When the reaction N-H* + SiCl4 → N-SiCl3* + HCl (first ligand exchange) on β-Si$_{3}$N$_{4}$(0001) terminated with 6.0 NH$_{2}$ and 6.0 NH groups per nm² (slab model with a 1.50 nm² lateral cell) is calculated with ωB97M-V//r2SCAN+rVV10 (remark: not checked against measurements), the adsorption energy before reaction (negative if bound) is -0.45 eV, the reaction energy (from the separated reactants to the separated products) is -0.37 eV, the reaction energy (from the separated reactants to the adsorbed products, before desorption) is -0.30 eV and the desorption energy of the gaseous product is -0.07 eV.

When the binding of C$_{7}$H$_{4}$O$_{3}$²⁻ to [Ru(H$_{2}$O)$_{6}$]³⁺ in water to give [Ru(C$_{7}$H$_{4}$O$_{3}$)(H$_{2}$O)$_{4}$]⁺ and 2 H$_{2}$O (ligand, in any protonation state: salicylate) is calculated with PBE0-D3(BJ)/SMD//B3LYP-D4 with 12 explicit outer waters (remark: the same calculation in ωB97M-V/SMD missed its lab check; the method's mean absolute error on like measurements is 2.2 log units), the log10 of the binding constant at 25 °C is 18.8.

We ran PBEsol + Landauer transport on the bcc Mo(001) / fcc Ir(001) junction (written bottom/top, 10:13 surface unit cells matched, mismatch strain up to 0.8%, each crystal twisted by 15° from the previous one (close-packed rows)) (remark: the same calculation in r2SCAN missed its lab check; an idealized interface) and found that its specific resistance is 1.33 fΩ m², its mean electron reflection probability (incident from the lower Mo) is 60.5 %, its mean electron reflection probability (incident from the upper Ir) is 74.8 % and its Landauer conductance per area is 0.5075 ×10¹⁵ S/m².

When interstitial Ge in organosilicate glass (SiCOH) with a CH3/Si ratio of 2/3 (charge +2 e, most stable site in each amorphous cell, cell-averaged) is calculated with r2SCAN (remark: this method missed its lab check; the glass is a bond-switching model), the distance from Ge to its nearest atom is 2.10 Å.

We ran RPBE ΔSCF on r2SCAN+rVV10 geometries on a C atom (in C7H20NSi, which has no bond to the surface; bonded to 3 H and Si; C-Si 1.85 Å; one of 2 alike) of reacted SiMe3(NEt2) (turned into C7H20NSi (with H from the slab, with no bond to the surface)) on Ru(0001)-(1×1)-H with H in all fcc hollows (adsorption density 0.99 nm⁻²) (remark: not checked against measurements; other products may be lower; the hole is probably overscreened in this small cell; a charge-transfer final state, so the main line may lie higher) and found that its core-level C 1s binding-energy shift (relative to C bonded to 3 H and Si in gaseous SiMe3(NEt2), after adding the adsorbate-free surface's work function) is 0.78 eV.

We ran r2SCAN + T-matrix and Boltzmann transport on substitutional nitrogen in Si-I (defect charge +1, concentration 1e20 cm⁻³, carrier-phonon scattering not included) (remark: this method missed its lab check on dopants that give free carriers) and found that its mean phonon-defect scattering rate from the mass change alone (1 THz) is 0.0065 ns⁻¹, its mean phonon-defect scattering rate from the mass change alone (1.5 THz) is 0.034 ns⁻¹, its mean phonon-defect scattering rate from the mass change alone (2 THz) is 0.11 ns⁻¹, its mean phonon-defect scattering rate from the mass change alone (3 THz) is 0.75 ns⁻¹, its mean phonon-defect scattering rate from the mass change alone (4 THz) is 4.6 ns⁻¹ and its mean phonon-defect scattering rate from the mass change alone (6 THz) is 17 ns⁻¹.

When the reaction Si-O + H2O → Si-OH + H-O of one molecule with one Si-O bond in amorphous La$_{2}$Si$_{2}$O$_{7}$ network (scission of one typical 1.59 Å bond, first shell of attacked Si: 4 O, of departing O: 1 Si + 2 La, O-centered angles involving this bond 95° and 119°) is calculated with r2SCAN+rVV10 (remark: this method missed its lab check on reaction energies; a learned potential made the glass; other bonds change too; the search is unsure in glasses with a metal; the attacked bond doesn't fully break), the reaction energy (from the free gas and the empty glass, negative if favourable) is 0.60 eV.

When a substitutional strontium impurity at the magnesium site in rock-salt MgO (neutral, defect concentration 1 × 10²⁰ cm⁻³) is calculated with HSE06 (partly with r2SCAN force constants) + T-matrix and Boltzmann transport (remark: the same calculation in r2SCAN missed its lab check), the lattice thermal conductivity at 300 K (free paths limited by boundaries to 20 nm) is 16.0 W/(m K), the lattice thermal conductivity at 300 K (free paths limited by boundaries to 100 nm) is 24.0 W/(m K) and the lattice thermal conductivity at 300 K (free paths limited by boundaries to 1000 nm) is 31.8 W/(m K).

When gaseous BF2(OH) is calculated with PBE0-D3(BJ), the shortest B-F distance (centre to ligand) is 1.317 Å, the longest B-F distance (centre to ligand) is 1.327 Å, the B-O distance (centre to ligand) is 1.346 Å, the intrinsic atomic orbital charge on the central B is 0.95 e and the Bader charge on the central B is 2.45 e.

We ran r2SCAN-D4//PBE0-D3(BJ) on the gas-phase reaction GeMe3(SiH3) → GeMe3 + SiH3 and found that its bond dissociation enthalpy at 298 K is 288.3 kJ/mol.

When a freestanding 0.85-nm-thick (110)-oriented thin film of cubic IrAl (Pm-3m) (number of atomic layers: 4, T: 300 K, transport axis: [1-10]) is calculated with RPBE on rescaled r2SCAN geometries (remark: not checked against measurements), the ballistic conductance per width is 6.32 G₀/nm, the ballistic conductance per cross-sectional area is 0.571 ×10¹⁵ S/m², the ratio to the bulk's ballistic conductance per area is 1.78 and the ratio to the bulk's conductivity (at the same constant relaxation time) is 1.38.

We ran HSE06+rVV10 on r2SCAN+rVV10 geometries on one Sn atom on free-standing monolayer GaSe with one Se vacancy in the upper face (remark: not checked against measurements; may not be converged; assumes that the spin changes freely) and found that its barrier to pass through the sheet from its deepest site is 2.73 eV.

We ran rev-vdW-DF2 on dissociation of adsorbed CNH$_{2}$ into CNH* and H* on Si-terminated TaSi$_{2}$(10-12) (remark: the surface itself rearranges) and found that its N-H distance in the transition state (breaking bond) is 1.48 Å, its magnitude of the transition state's imaginary frequency (rigid slab) is 1375 cm-1, its net Bader charge on the adsorbate in the transition state is -1.49 e and its zero-point correction to the forward barrier is -0.24 eV.

When an In atom (bonded to 4 P at 2.55 to 2.56 Å; 9.4 Å into the InP from the interface) in a stack of Al2O3 on In-terminated InP(001) is calculated with r2SCAN ΔSCF on HSE06 geometries (remark: atoms' shifts narrowly missed their lab check; one small model of the interface), the core-level In 3d binding-energy shift (relative to the mean line inside the InP) is 0.00 eV.

We ran rev-vdW-DF2 on CH$_{3}$I adsorbed on the Al/Co-terminated CoAl(110) surface and found that its shortest bond from adsorbate I to surface Co is 2.58 Å, its shortest bond from adsorbate I to surface Al is 3.07 Å, its C-H bond length within the adsorbate is 1.09 Å and its C-I bond length within the adsorbate is 2.24 Å.

When a Hf atom (in BCl3HHfO2; bonded to 2 O and 3 Cl, and to O of the surface) of the adsorbed product of the step B-O-H* + HfCl4 → B-O-HfCl3* + HCl (earlier: BCl3 binds at O-H and loses Cl as HCl, then H2O replaces the grafted group's Cl with OH, releasing HCl (twice)) on α-cristobalite SiO2(101) with 4.9 single silanols per nm² (coverage 0.61 per nm²) is calculated with PBEsol ΔSCF on r2SCAN+rVV10 geometries (remark: not checked against measurements; the product may have lower forms; less sure for a transition metal in a compound), the core-level Hf 4f7/2 binding-energy shift (relative to Hf bonded to 4 Cl in gaseous HfCl4) is -1.34 eV.

We ran r2SCAN on the coherent twin boundary on (111) in InP (F-43m) (a rotation twin, with 10×10²⁰ free holes per cm³) and found that its expansion normal to the fault is 0.012 Å.

When the neutral loss of MoCl from rearranged gaseous MoHCl⁺ yielding H⁺ is calculated with ωB97M-V//ωB97X-D3(BJ) (remark: not checked against measurements), the dissociation energy at 0 K is 7.87 eV.

When Ag on Ru's site in RuAl (Pm-3m) is calculated with PBEsol + defect scattering theory (remark: not checked against measurements), the residual resistivity in the dilute limit is 3.42 μΩ cm per at.%.

When Fe_4 on single-layer MoS$_{2}$ (most stable structure located, not reacted with the substrate) is calculated with HSE06+D3(BJ)//r2SCAN+rVV10 (remark: the same calculation in r2SCAN+rVV10 missed its lab check), the binding energy per atom against isolated adatoms (positive if bound) is 0.63 eV and the binding energy per atom against free atoms (positive if bound) is 1.81 eV.

When the reaction RhH(PF3)2* → RhH(PF3)* + PF3* on Al/Rh-terminated RhAl(110) is calculated with rev-vdW-DF2 (remark: this method missed its lab check; no saddle, as the path falls straight to the products), the energy of the proposed path's top above the adsorbed reactant is 0.64 eV.

When a t-HfO$_{2}$ (101) slab in vacuum (P42/nmc, 6 cation layers) (indexed with a = 3.6 Å, b = 3.6 Å, c = 5.2 Å, no adsorbates, Gd-doped in the second cation layer, 2 Gd on Hf sites and 1 O vacancy per 45 Å² cell) is calculated with r2SCAN+rVV10 (remark: not checked against measurements; the doped film is only metastable; the k-mesh can miss a band edge; 4f levels left out), the ionisation energy (face near the dopants) is 5.93 eV, the ionisation energy (far face) is 7.16 eV, the electron affinity (face near the dopants) is 1.89 eV, the electron affinity (far face) is 3.11 eV and the calculated band gap (counting any surface states) is 4.0 eV.

When the reaction [C2H5O]* + Mo(PhEt)2 → [C2H5O]Mo(PhEt)* + PhEt (Mo(PhEt)2 = bis(ethylbenzene)molybdenum) at a full inhibitor layer of ethanol (bound by EtOH → C2H5O* + ½ H2; 6.7 per nm²), less one molecule per cell, on clean W(110) surface (1.48 nm² of surface per supercell) is calculated with r2SCAN+rVV10 (remark: not checked against measurements; from a constrained structure, not a true saddle; the reference layer relaxed to a lower form), the transition-state energy (relative to the separated reactants) is 2.45 eV and the activation barrier (from the adsorbed state) is 2.97 eV.

When the reaction CuI* → Cu* + I* on Al-terminated θ-CuAl2(001) precovered with 10.9 Al per nm² (slab area 1.46 × 10⁻¹⁴ cm² per cell) is calculated with optB88-vdW//rev-vdW-DF2 (remark: this method puts whole depositions too far uphill; an adsorbed state may be short-lived; it may split as it lands), the reaction energy (each species adsorbed separately) is -0.27 eV.

When rock-salt GaN co-doped with 16.7 at.% Ca and 16.7 at.% Zr (cation basis) (stress-free, Ga$_{32}$Ca$_{8}$Zr$_{8}$N$_{48}$ SQS supercell, one configuration) is calculated with r2SCAN+rVV10, the mean Bader charge of Ga is 1.63 e, the mean Bader charge of Zr is 2.37 e, the mean Bader charge of Ca is 1.46 e and the mean Bader charge of N is -1.72 e.

We ran r2SCAN+rVV10 with HSE06 band edges on P on As's site in zinc-blende InAs (F-43m) (in the growth that favours it most, with chemical potentials relative to the elements of 0 eV for P and -0.02 eV for As) (remark: not checked against measurements) and found that its formation energy with Fermi level at valence band top (charge 0) is 0.03 eV and its formation energy with Fermi level in mid gap is 0.03 eV.

When P42/nmc ZrO$_{2}$ containing 12.5 cation% La, 6.25 cation% Ce and compensating vacancies on 3.12% of O sites (stress-free, Zr$_{26}$La$_{4}$Ce$_{2}$O$_{62}$ SQS supercell, one configuration) is calculated with r2SCAN+rVV10 (remark: this method missed its lab check; the tetragonal cell is distorted, and is tetragonal only on average), the mean static permittivity (at fixed strain) is 34.8, the lowest principal static permittivity (at fixed strain) is 28.3, the middle principal static permittivity (at fixed strain) is 30.5 and the highest principal static permittivity (at fixed strain) is 45.5.

When SiCl$_{3}$* → SiCl$_{2}$* + Cl* on the Si-terminated tetragonal MoSi$_{2}$(112) surface is calculated with r2SCAN+rVV10//rev-vdW-DF2 (remark: not checked against measurements), the reaction energy (each species adsorbed separately) is -0.35 eV.

We ran harmonic transition-state theory on RPBE//rev-vdW-DF2 on the reaction H2* → 2 H* on N/Ti-terminated TiN(100) and found that its log10 of the forward rate constant in s⁻¹ (200 °C) is 2.1, its log10 of the forward rate constant in s⁻¹ (300 °C) is 3.7, its log10 of the forward rate constant in s⁻¹ (400 °C) is 4.8, its log10 of the backward rate constant in s⁻¹ (300 °C, per site at unit coverages) is 8.9 and its log10 of the reaction probability per collision from the gas (300 °C) is -11.2.

When Al migration by the interstitial mechanism in MoP (P-6m2) is calculated with HSE06 on r2SCAN geometries (remark: not checked against measurements; a hybrid on so coarse a k-mesh is unreliable in a metal), the migration barrier (within the (001) plane) is 1.26 eV.

We ran r2SCAN on an O atom (bonded to 4 In; 3.75 Å from the defect) at an O vacancy (charge +2; the missing O was bonded to 4 In; nearest metals In at 2.2 Å, In at 2.5 Å, In at 2.6 Å, In at 2.6 Å and In at 3.7 Å) in amorphous indium gallium zinc oxide with an atomic ratio of In:Ga:Zn = 10:1:1 (remark: such values missed their lab check; a learned potential made the glass) and found that its quadrupole coupling C_Q of ¹⁷O is -1.60 MHz and its field-gradient asymmetry η is 0.73.

We ran ωB97M-V/SMD//B3LYP-D4 on the first intermediate in the aqueous cleavage of the Si-O bond of Si(OSiH3)3-OH (a cluster model of SiO2) by HF with H3O⁺ (3 further explicit waters, etchant at 1 mol/L, its parts already together, associative path; at this point: adduct) and found that its Si-O Wiberg bond order (bond to the leaving group) is 0.62, its intrinsic atomic orbital charge on the central Si is 1.91 e, its intrinsic atomic orbital charge on the leaving O is -0.81 e and its Si-F Wiberg bond order (new bond) is 0.48.